DFT results

Crystal  Symmetry  Case  Functional  Remark  Voronoi spin population of the atom [electrons]
4H-SiC  P63mc  beryllium incorporated on the silicon sublattice next to vanadium incorporated on the silicon sublattice, 4H polytype, charge -2, spin 1/2, on the hexagonal site of Si and the quasi-cubic site of Si, about Cs symmetry, nucleus: Si with 4 C at 1.85 to 1.89 Å, 3.15 Å from the atom with the most spin, mean of 2 alike  r2SCAN on HSE06 geometries  -  0.008
HfZrO4  Pc  La on Zr's site next to W on Hf's site, polar orthorhombic phase, Hf and Zr in alternate (001) planes, charge -2, spin 3/2, about C1 symmetry, nucleus: Zr with 7 O at 2.05 to 2.22 Å, 3.48 Å from the atom with the most spin  PBEsol on HSE06 geometries  -  0.017
baddeleyite-type HfO2  -  calcium incorporated on the hafnium sublattice next to nitrogen incorporated on the oxygen sublattice, charge 0, spin 1/2, on the O site with 3 Hf at a mean 2.08 Å, about C1 symmetry, nucleus: Hf with 6 O at 2.05 to 2.25 Å and 1 N at 2.40 Å, 2.4 Å from the atom with the most spin  PBEsol on HSE06 geometries  -  0.009
diamond cubic Si  -  sulfur substitutional, charge +1, spin 1/2, about Td symmetry, nucleus: Si with 4 Si at 2.35 to 2.36 Å, 3.86 Å from the atom with the most spin, mean of 12 alike  PBEsol on HSE06 geometries  -  0.006
monoclinic ZrO2  P21/c  iridium incorporated on the zirconium sublattice, charge -2, spin 1/2, about C1 symmetry, nucleus: Zr with 7 O at 2.03 to 2.29 Å, 3.81 Å from the atom with the most spin  r2SCAN on HSE06 geometries  this charge is never the stable one  0.005
hexagonal La2O3  -  copper incorporated on the lanthanum sublattice, charge -1, spin 1/2, about Cs symmetry, nucleus: La with 7 O at 2.33 to 2.95 Å, 4.01 Å from the atom with the most spin  PBEsol on HSE06 geometries  -  0.005